DFT results

Mg2Zr3 (space group P-3m1), (0001) surface by r²SCAN+rVV10 => work function 4.20 eV
LaLu2Cu3Si3 (space group P-6m2), (0001) surface by r2SCAN meta-GGA => work function 1.94 eV
Hf4NS(10-12) surface (space group P63/mmc) by r2SCAN meta-GGA => work function 3.90 eV
MgCd(011) surface (space group Pmma) by DFT (PBE) => work function 3.82 eV
Er2Pt(011) surface (space group Pnma) by r2SCAN meta-GGA => work function 2.92 eV
BaAl4(110) surface (space group I4/mmm) by r²SCAN+rVV10 => work function 3.52 eV
Hf2P3S(001) surface (space group P4/nmm) by r²SCAN+rVV10 => work function 4.48 eV
BaCaPd(001) surface (space group P4/nmm) by r2SCAN meta-GGA => work function 2.37 eV
ZrAu2Zn(110) surface (space group Fm-3m) by r2SCAN meta-GGA => work function 4.23 eV
rock-salt LuS(100) surface by r2SCAN meta-GGA => work function 2.35 eV
L12 NbRh3(111) surface by DFT (PBE) => work function 4.91 eV
famatinite Cu3SbS4(102) surface by r2SCAN meta-GGA => work function 5.38 eV
SmMg2Si2(110) surface (space group P4/mmm) by r2SCAN meta-GGA => work function 3.86 eV
NdBeSi(10-12) surface (space group P63/mmc) by r2SCAN meta-GGA => work function 3.46 eV
ZrVP(201) surface (space group Pnma) by r2SCAN meta-GGA => work function 3.86 eV
face-centered cubic Cu(111) surface by DFT (PBE) => work function 4.78 eV; vs experiment: work function = 4.94 eV (fcc, single crystal, (111) face, photoemission)
KTiO2(10-14) surface (space group R-3m) by DFT (PBE) => work function 1.92 eV
C40 CrSi2(11-21) surface, spin-paired calculation by r2SCAN meta-GGA => work function 4.47 eV; vs experiment: CrSi2 (P6222): work function = 3.9 eV (approximate mid-value of reported values)
Sc3SnN(110) surface (space group Pm-3m) by r2SCAN meta-GGA => work function 2.82 eV
Ba2PdAg(110) surface (space group Fm-3m) by r2SCAN meta-GGA => work function 2.10 eV
V6C2N(0001) surface (space group P-31m) by r2SCAN meta-GGA => work function 4.84 eV
SrPdAs(0001) surface (space group P63/mmc) by r²SCAN+rVV10 => work function 1.60 eV
Sr2PdAu(001) surface (space group P21/m) by r2SCAN meta-GGA => work function 2.16 eV
La2Ru2Al (space group P4/mbm), (001) surface by r2SCAN meta-GGA => work function 2.28 eV